First-principles data

r2SCAN+rVV10 run on perovskite SrTiO3 with 1 Mg for Ti and 1 O vacancy in 4 formula units, lowest arrangement found, stress-free, space group Pm, pseudocubic axes a ≤ b ≤ c (remark: not checked against measurements) finished: lattice constant a = 3.900 Å, lattice constant b = 3.914 Å, lattice constant c = 3.938 Å, volume per formula unit = 60.11 Å³, mean bond angle at the anions that join octahedra = 169.7 degrees, largest deviation of a cell angle from 90° = 0.2 degrees
DFT (LDA) run on GaN, layered hexagonal, buckling suppressed by constraint, cation-site dopants Zn (12.5%) and Hf (12.5%), zero pressure, one Ga36Zn6Hf6N48 SQS (remark: not checked against measurements) finished: lattice constant a = 3.339 Å, lattice constant c = 4.665 Å
DFT (PBEsol) run on polar orthorhombic Pca21 phase of HfO2 in which yttrium replaces 6.25% of the cations, filling consecutive cation planes normal to c one at a time, and 1.56% of the oxygen atoms are removed for charge balance, Hf30Y2O63 supercell, cell shape and volume relaxed to zero stress (remark: not checked against measurements) finished: lattice constant a = 5.236 Å, lattice constant b = 5.035 Å, lattice constant c = 5.067 Å
r2SCAN+rVV10 run on wurtzite Zn0.67Mg0.33O:Y with 4.17% cation-site substitution and 2.08% of cation sites vacant for charge compensation, zero pressure, one Zn29Mg16Y2O48 SQS (remark: not checked against measurements) finished: lattice constant a = 3.284 Å, lattice constant c = 5.080 Å
DFT (PBEsol) run on wurtzite Al0.75Sc0.25N with Si on 4.17% of the cation sites and C on 4.17% of the anion sites, stress-free, one quasi-random Al34Sc12Si2C2N46 cell (remark: not checked against measurements) finished: lattice constant a = 3.228 Å, lattice constant c = 4.979 Å
r2SCAN+rVV10 run on Mg/Zr co-substituted wurtzite AlN with cation-site fractions of 8.33% Mg and 8.33% Zr, (0001) growth plane, -3% biaxial strain, disorder represented by a single quasi-random Al40Mg4Zr4N48 supercell (remark: not checked against measurements) finished: lattice constant a = 3.079 Å, lattice constant c = 5.111 Å
DFT (LDA) run on (110)-oriented TiO2/SiO2 superlattice in the rutile structure, 2 and 1 cation planes in turn, stress-free, space group Cmmm, the ideal rutile cell's axes a ≤ b (remark: not checked against measurements; functionals give different space groups) finished: lattice constant a = 4.449 Å, lattice constant b = 4.449 Å, lattice constant c = 2.833 Å, volume per formula unit = 28.03 Å³, largest deviation of a cell angle from 90° = 0.2 degrees
DFT (r2SCAN) run on GaN, layered hexagonal, buckling suppressed by constraint, Gd dopant on 8.33% of cation sites, ε_xx = ε_yy = +1% referred to the wurtzite phase's (0001) plane, one SQS realization, Ga44Gd4N48 (remark: not checked against measurements) finished: lattice constant a = 3.275 Å, lattice constant c = 5.081 Å